Compound & System & Functional & Remark & Electric quadrupole coupling constant C_Q of the O-17 nucleus [MHz] \\
\hline
non-crystalline Ga-Zn oxide of metal composition Ga:Zn = 5:1 & O atom (bonded to 2 Ga and 1 Zn; 3.21 Å from the defect) (the lower in coupling of 2 such) at an O vacancy holding one H (charge -1; as H on metal; the missing O was bonded to 3 Ga; nearest metals Ga at 1.6 Å, Ga at 1.7 Å, Ga at 2.1 Å, Ga at 3.2 Å and Ga at 3.6 Å) & LAK on r2SCAN geometries & such values missed their lab check; a learned potential made the glass; metals trap two of the electrons & 4.88 \\
a-InGaZnO (In:Ga:Zn = 1:3:6) & O atom (bonded to 3 Ga and 1 Zn; 2.70 Å from the defect) at interstitial H (charge +1; as a hydroxyl; nearest metals Ga at 2.4 Å, Zn at 2.6 Å, Zn at 2.6 Å, Ga at 2.8 Å and Zn at 3.1 Å) & HSE06 on r2SCAN geometries & such values missed their lab check; a learned potential made the glass & 3.14 \\